the reaction HCOOH* → HCOO* + H* on Mo(110) precovered with 5.3 Cl per nm², 1.12 nm² cell by harmonic transition-state theory on r2SCAN+rVV10//rev-vdW-DF2 (remark: the same calculation in rev-vdW-DF2 missed its lab check on clean surfaces' barriers; the layer rearranges into a higher form than its reference, and a lower one may exist; the barrier may be too high, as the path starts above the reactants' lowest state) => log10 of the forward rate constant in s⁻¹ (200 °C) 8.1, log10 of the forward rate constant in s⁻¹ (300 °C) 9.2, log10 of the forward rate constant in s⁻¹ (400 °C) 10.0, log10 of the backward rate constant in s⁻¹ (300 °C, per site at unit coverages) -3.8
surface reaction Al(CH3)3F_ads → Al(CH3)3_ads + F_ads on single-crystal Ru(0001) by harmonic transition-state theory on optB88-vdW//rev-vdW-DF2 (remark: the same calculation in rev-vdW-DF2 missed its lab check on barriers; a bond is so stretched that an adsorbate may be little more than its pieces; a pose with a barely broken bond is lower; only an estimate, as no saddle converged) => log10 of the forward rate constant in s⁻¹ (200 °C) -1.4, log10 of the forward rate constant in s⁻¹ (300 °C) 1.3, log10 of the forward rate constant in s⁻¹ (400 °C) 3.2